Calculations on a Sr-on-K substitution (Sr_K) in K2Na3Br5 (space group I4/mmm, No. 139) (1 in every 10 substituted) with DFT-r2SCAN yield an a-axis lattice constant of 4.462 angstrom, a c lattice constant of 31.27 angstrom, a mean distance between the dopant and its 6 nearest neighbours of 3.039 angstrom and a ΔV_atom/V_atom of 1.748 %.
Calculations on Ti2HfCN2(110) surface (space group I4/mmm, No. 139) (film thickness 6.6 Å) with DFT-PBE yield a work function Φ of 3.02 eV.